crystal & case & method & remark & result \\
\hline
Mn substituting for Si at the coincidence interface of C54 TiSi2(001) with Si-terminated 3C-SiC(111) & one solute atom per 0.59 nm², matched at 3:7 surface cells, rotated by 10.7°, SiC strained by 1.6% and 1%, with a the shortest axis and c the longest & DFT (PBEsol) & the same calculation in r2SCAN missed its lab check; an idealized interface, with no sites tried inside the SiC; includes a transfer of charge that parted faces wouldn't have & change in Griffith work of interfacial separation per solute atom (Rice-Wang, negative if embrittling), solute on the SiC fracture surface 2.04 eV \\
Cl at the Mo(110)/β-Si$_3$N$_4$(0001) coincidence interface & one solute atom per 1.05 nm², matched at 15:2 surface cells, rotated by 19.5°, Si3N4 strained by 3.6% and 1.5% & RPBE & the same calculation in r2SCAN missed its lab check; an idealized interface, with no sites tried inside the Si3N4; the fracture surfaces are metastable & ΔW$_{sep}$ per solute atom (Rice-Wang), solute on the Mo fracture surface, negative for embrittlement -2.84 eV \\
B at the (20-21)[1-210] symmetric tilt grain boundary in hcp Ru & one solute atom per 0.72 nm² & RPBE & only its sign in r2SCAN was checked against measurements & Rice-Wang ΔW$_{sep}$ per solute, most favorable free-surface site on either side of the fracture (< 0 embrittling) -0.44 eV \\
N at the coincidence interface of Ir(111) with N-terminated TiN(111) & one solute atom per 1.02 nm², matched at 16:13 surface cells, rotated by 13.9°, TiN strained by 0.8% and 0.8% & DFT (PBEsol) & the same calculation in r2SCAN missed its lab check; an idealized interface, with no sites tried inside the TiN & change in Griffith work of interfacial separation per solute atom (Rice-Wang, negative if embrittling), solute on the TiN fracture surface -0.84 eV \\